DFT results

tetragonal Zn4CuFe4 (#139) was studied in r²SCAN, where its intensity reflection coefficient at 450 nm equals 47 %, its intensity reflection coefficient at 550 nm equals 55 %, its intensity reflection coefficient at 633 nm equals 59 % and its intensity reflection coefficient at 650 nm equals 60 %.
Within r²SCAN, orthorhombic SnGaCaSr (#38) is found to have a perceptual lightness L* of 73, an a* (CIELAB colour) of 2, a CIE b* of -2 and a chroma in the CIE L*a*b* colour space of 3.